Calculated properties

crystal; space group; method; result
hexagonal ordered Ta0.5Nb0.5N; P-6m2, No. 187; PBE; lowest optical phonon at the zone centre (negative if imaginary) 175.6 cm⁻¹
cubic molybdenum cobalt carbide Mo2Co21C6; Fm-3m, No. 225; PBE; largest spin moment on one atom 1.640 μB